Simulation summary

Compound & System & Theory & Remark & Result \\
\hline
amorphous Al$_{2}$O$_{3}$ with 7.2 OH/nm² & reaction C2H5S* + H* → EtSH at a full inhibitor layer of ethanethiol (bound by EtSH + OH* → C2H5S* + H2O; 4.5 per nm²), lateral cell area: 1.11 nm² & transition-state theory on ωB97M-V//r²SCAN+rVV10 & r2SCAN+rVV10 missed its lab check on layers' densities and losses; an unconfirmed saddle; one patch of a glass that a learned potential made; the slab has a lower form; with estimated vibrations & forward activation energy from the Arrhenius equation at 250 °C 0.95 eV; log10(k$_{f}$/s⁻¹) at 250 °C 4.3; log10 k$_{r}$ (reverse reaction, k$_{r}$ in s⁻¹) at 250 °C 11.1 \\
amorphous SiO$_{2}$ with 4.1 OH/nm² & reaction C2F3O2* + H* → CF3COOH at a full inhibitor layer of CF3COOH (bound by CF3COOH + OH* → C2O2F3* + H2O; 3.4 per nm²), lateral cell area: 1.45 nm² & transition-state theory on optB88-vdW//r²SCAN+rVV10 & r2SCAN+rVV10 missed its lab check on layers' densities and losses; a lower path may exist; one patch of a glass that a learned potential made; the products lie above the transition state; the slab has a lower form & forward activation energy from the Arrhenius equation at 250 °C 0.47 eV; log10(k$_{f}$/s⁻¹) at 250 °C 7.7 \\
amorphous Si$_{3}$N$_{4}$ with surface densities of 4.3 NH$_{2}$ and 4.3 NH per nm² & reaction C4H11N* → C4H8 + H2N* + H* at a full inhibitor layer of butylamine (bound by BuNH2 → C4H11N*; 1.7 per nm²), lateral cell area: 1.16 nm² & transition-state theory on HSE06-D3(BJ)//r²SCAN+rVV10 & r2SCAN+rVV10 missed its lab check on layers' densities and losses; its edge-sharing tetrahedra may be unusually reactive; one patch of a glass that a learned potential made; other bonds change too; the initial surface has a lower form; the slab has a lower form & forward activation energy from the Arrhenius equation at 250 °C 1.20 eV; log10(k$_{f}$/s⁻¹) at 250 °C 1.3 \\
amorphous TiO$_{2}$ with 4.1 OH/nm² & reaction C6H6N* + H* → aniline at a full inhibitor layer of aniline (bound by aniline + OH* → C6H6N* + H2O; 2.7 per nm²), lateral cell area: 1.46 nm² & transition-state theory on rev-vdW-DF2//r²SCAN+rVV10 & r2SCAN+rVV10 missed its lab check on layers' densities and losses; one patch of a glass that a learned potential made & forward activation energy from the Arrhenius equation at 250 °C 0.41 eV; log10(k$_{f}$/s⁻¹) at 250 °C 8.7; log10 k$_{r}$ (reverse reaction, k$_{r}$ in s⁻¹) at 250 °C 6.8; Arrhenius activation energy for desorption of the gaseous product at 250 °C 1.08 eV; log10 k in s⁻¹ for the product desorption step at 250 °C 7.8 \\
amorphous HfO2 with 6.7 OH per nm² & reaction C2H5S* + H* → EtSH at a full inhibitor layer of ethanethiol (bound by EtSH + OH* → C2H5S* + H2O; 3.3 per nm²), 1.19 nm² cell & transition-state theory on HSE06-D3(BJ)//r²SCAN+rVV10 & r2SCAN+rVV10 missed its lab check on layers' densities and losses; one patch of a glass that a learned potential made; the reference surface relaxed to a lower form & forward activation energy from the Arrhenius equation at 250 °C 0.80 eV; log10(k$_{f}$/s⁻¹) at 250 °C 4.9; log10 k$_{r}$ (reverse reaction, k$_{r}$ in s⁻¹) at 250 °C 12.4; Arrhenius activation energy for desorption of the gaseous product at 250 °C 1.52 eV; log10 k in s⁻¹ for the product desorption step at 250 °C 2.7 \\
amorphous Ta2O5 with 4.7 OH per nm² & reaction C2H5O* → C2H4 + O* + H* at a full inhibitor layer of ethanol (bound by EtOH + OH* → C2H5O* + H2O; 4.7 per nm²), 1.27 nm² cell & transition-state theory on HSE06-D3(BJ)//r²SCAN+rVV10 & r2SCAN+rVV10 missed its lab check on layers' densities and losses; one patch of a glass that a learned potential made; the slab has a lower form & forward activation energy from the Arrhenius equation at 250 °C 2.09 eV; log10(k$_{f}$/s⁻¹) at 250 °C -7.4; log10 k$_{r}$ (reverse reaction, k$_{r}$ in s⁻¹) at 250 °C 4.8; Arrhenius activation energy for desorption of the gaseous product at 250 °C 0.31 eV; log10 k in s⁻¹ for the product desorption step at 250 °C 11.9 \\
OH-terminated a-MoO$_{3}$ (4.1 OH/nm²) as a model for molybdenum native oxide & reaction C3H9OSi* + H* → C3H10OSi at a full inhibitor layer of (dimethylamino)trimethylsilane (bound by SiMe3(NMe2) + H* → SiC3H9* + C2H7N; 2.7 per nm²), lateral cell area: 1.46 nm² & transition-state theory on optB88-vdW//r²SCAN+rVV10 & r2SCAN+rVV10 missed its lab check on layers' densities and losses; an approximate top, which may be no true saddle; one patch of a glass that a learned potential made; with estimated vibrations & forward activation energy from the Arrhenius equation at 250 °C 1.05 eV; log10(k$_{f}$/s⁻¹) at 250 °C 3.3; log10 k$_{r}$ (reverse reaction, k$_{r}$ in s⁻¹) at 250 °C 7.5 \\
bare Ru(0001) surface & reaction C3H7O* → C3H6O + H* at a full inhibitor layer of isopropanol (bound by iPrOH → C3H7O* + ½ H2; 3.8 per nm²), lateral cell area: 1.57 nm² & transition-state theory on rev-vdW-DF2//r²SCAN+rVV10 & r2SCAN+rVV10 missed its lab check on layers' densities and losses; a higher saddle may lie on the way & forward activation energy from the Arrhenius equation at 250 °C 0.73 eV; log10(k$_{f}$/s⁻¹) at 250 °C 6.3; log10 k$_{r}$ (reverse reaction, k$_{r}$ in s⁻¹) at 250 °C 5.5 \\
bare Mo(110) surface & reaction C2H5S* → C2H4 + SH* at a full inhibitor layer of ethanethiol (bound by EtSH → C2H5S* + ½ H2; 5.9 per nm²), lateral cell area: 1.54 nm² & transition-state theory on optB88-vdW//r²SCAN+rVV10 & r2SCAN+rVV10 missed its lab check on layers' densities and losses; with estimated vibrations & forward activation energy from the Arrhenius equation at 250 °C 1.24 eV; log10(k$_{f}$/s⁻¹) at 250 °C 1.3; log10 k$_{r}$ (reverse reaction, k$_{r}$ in s⁻¹) at 250 °C 10.9 \\
bare C54-TiSi2(001) & reaction C4H7O* → C3H7* + CO* at a full inhibitor layer of butanal (bound by butanal → C4H7O* + H*; 3.8 per nm²), 1.57 nm² cell & transition-state theory on rev-vdW-DF2//r²SCAN+rVV10 & r2SCAN+rVV10 missed its lab check on layers' densities and losses; the slab has a lower form & forward activation energy from the Arrhenius equation at 250 °C 1.44 eV; log10(k$_{f}$/s⁻¹) at 250 °C -0.4; log10(forward TOF / s⁻¹) at 250 °C, without the back reaction -0.4 \\
hydroxylated ($\bar{1}$11) surface of monoclinic ZrO$_{2}$, with 4.5 bridging OH groups per nm² & reaction C4H9O2* + H* → C4H10O2 at a full inhibitor layer of butanal (bound by butanal + H* → C4H9O*; 3.0 per nm²), lateral cell area: 1.33 nm² & transition-state theory on r²SCAN+rVV10 & this method missed its lab check on layers' densities and losses; the reference surface relaxed to a lower form & forward activation energy from the Arrhenius equation at 250 °C 0.89 eV; base-10 logarithm of the forward frequency factor in s⁻¹ at 250 °C 12.4; log10(k$_{f}$/s⁻¹) at 250 °C 3.8; log10 k$_{r}$ (reverse reaction, k$_{r}$ in s⁻¹) at 250 °C 11.2; Arrhenius activation energy for desorption of the gaseous product at 250 °C 1.75 eV; log10 of the prefactor of desorption of the gaseous product in s⁻¹ at 250 °C 18.7 \\
bare Cu(111) surface & reaction C4H9S* → C4H8 + SH* at a full inhibitor layer of butanethiol (bound by BuSH → C4H9S* + ½ H2; 6.1 per nm²), lateral cell area: 1.48 nm² & transition-state theory on optB88-vdW//r²SCAN+rVV10 & r2SCAN+rVV10 missed its lab check on layers' densities and losses; a higher saddle may lie on the way; its electronic state is in doubt; with estimated vibrations & forward activation energy from the Arrhenius equation at 250 °C 2.00 eV; log10(k$_{f}$/s⁻¹) at 250 °C -6.3 \\
amorphous InGaZnO$_{4}$ with 6.9 OH/nm² & reaction C3H9OSi* + H* → C3H10OSi at a full inhibitor layer of (dimethylamino)trimethylsilane (bound by SiMe3(NMe2) + H* → SiC3H9* + C2H7N; 3.4 per nm²), lateral cell area: 1.16 nm² & transition-state theory on HSE06-D3(BJ)//r²SCAN+rVV10 & r2SCAN+rVV10 missed its lab check on layers' densities and losses; one patch of a glass that a learned potential made; the saddle may be that of another motion; the slab has a lower form & forward activation energy from the Arrhenius equation at 250 °C 1.55 eV; log10(k$_{f}$/s⁻¹) at 250 °C -1.6; log10 k$_{r}$ (reverse reaction, k$_{r}$ in s⁻¹) at 250 °C 11.1 \\
bare W(110) surface & reaction C2H5O* → C2H5* + O* at a full inhibitor layer of ethanol (bound by EtOH → C2H5O* + ½ H2; 6.7 per nm²), lateral cell area: 1.48 nm² & transition-state theory on optB88-vdW//r²SCAN+rVV10 & r2SCAN+rVV10 missed its lab check on layers' densities and losses; a lower path may exist & forward activation energy from the Arrhenius equation at 250 °C 0.77 eV; log10(k$_{f}$/s⁻¹) at 250 °C 6.0 \\
Cu2O(100) with 5.6 bridging OH per nm² (a model of copper's native oxide) & reaction C6H6N* + H* → aniline at a full inhibitor layer of aniline (bound by aniline + OH* → C6H6N* + H2O; 4.2 per nm²), 1.43 nm² cell & transition-state theory on r²SCAN+rVV10 & this method missed its lab check on layers' densities and losses; a higher saddle may lie on the way & forward activation energy from the Arrhenius equation at 250 °C 1.34 eV; base-10 logarithm of the forward frequency factor in s⁻¹ at 250 °C 13.0; log10(k$_{f}$/s⁻¹) at 250 °C 0.1 \\
OH-terminated a-WO$_{3}$ (4.1 OH/nm²) as a model for tungsten native oxide & reaction C2H5O* + H* → EtOH at a full inhibitor layer of ethanol (bound by EtOH + OH* → C2H5O* + H2O; 3.4 per nm²), lateral cell area: 1.46 nm² & transition-state theory on HSE06-D3(BJ)//r²SCAN+rVV10 & r2SCAN+rVV10 missed its lab check on layers' densities and losses; may be too low, as electrons probably enter the slab's coarsely sampled conduction band; one patch of a glass that a learned potential made & forward activation energy from the Arrhenius equation at 250 °C 0.20 eV; log10(k$_{f}$/s⁻¹) at 250 °C 11.0; Arrhenius activation energy for desorption of the gaseous product at 250 °C 1.71 eV; log10 k in s⁻¹ for the product desorption step at 250 °C 2.0 \\
bare Co(0001) surface & reaction C4H9S* → C4H8 + SH* at a full inhibitor layer of butanethiol (bound by BuSH → C4H9S* + ½ H2; 6.1 per nm²), lateral cell area: 1.47 nm² & transition-state theory on r²SCAN+rVV10 & this method missed its lab check on layers' densities and losses; a higher saddle may lie on the way; with estimated vibrations & forward activation energy from the Arrhenius equation at 250 °C 2.11 eV; base-10 logarithm of the forward frequency factor in s⁻¹ at 250 °C 13.2; log10(k$_{f}$/s⁻¹) at 250 °C -7.2; log10 k$_{r}$ (reverse reaction, k$_{r}$ in s⁻¹) at 250 °C 1.6 \\